First-principles data

amorphous SiO2 with 4.1 OH per nm², reaction Ru(C6H6)(chd) → Ru(C6H6)* + chd (with further changes of bonds; Ru(C6H6)(chd) = (benzene)(1,3-cyclohexadiene)ruthenium), 1.45 nm² cell; ωB97M-V//r²SCAN+rVV10 (remark: r2SCAN+rVV10 missed its lab check on barriers; a lower path may exist; one patch of a glass that a learned potential made; other bonds change too; the products lie above the transition state; the slab has a lower form); activation energy Ea referenced to the adsorbed state 1.90 eV; transition-state level, with the zero of energy at the separated reactants 0.74 eV